Simulation summary

| crystal | system | method | remark | log10 of the forward rate constant in s⁻¹ at 200 °C | log10 of the forward rate constant in s⁻¹ at 300 °C | log10 of the forward rate constant in s⁻¹ at 400 °C | log10 of the reverse rate coefficient in s⁻¹ per surface site at 300 °C, for unit coverages of the reacting species | base-10 logarithm of the reaction probability per incident gas molecule at 300 °C, if not blocked by the layer |
|---|---|---|---|---|---|---|---|---|
| the reaction CH3OH* → CH3* + OH* on Ru(0001) precovered with 1.3 dmpd per nm² | 1.59 nm² cell, dmpd: 2,4-dimethylpentadienyl | harmonic transition-state theory on rev-vdW-DF2 | this method missed its lab check on clean surfaces' barriers; a structure isn't fully relaxed | -1.2 | 1.6 | 3.6 | -6.1 | -9.4 |